Crystal & Space group & Method & Remark & Result \\
\hline
BeZn$_{4}$Se$_{5}$ & #119 & DFT (PBE) & - & cell length a 3.961 Å; lattice parameter c 28.29 Å; calculated density 4.980 g cm⁻³; average nearest-neighbour interatomic distance 2.418 Å \\
PbSi2CGe2 & Cm & PET-OMAD-S (machine-learned potential) & without LO-TO splitting & highest-frequency Γ mode without LO–TO splitting 854 cm⁻¹ \\
SbB3N4 & Amm2 & rVV10 & - & ΔH$_{f}$ -0.10 eV/atom \\
GeSi$_{2}$C$_{2}$Sn & #156 & rev-vdW-DF2 & - & cell length a 3.098 Å; lattice parameter c 21.91 Å; calculated density 4.951 g cm⁻³; average nearest-neighbour interatomic distance 2.059 Å \\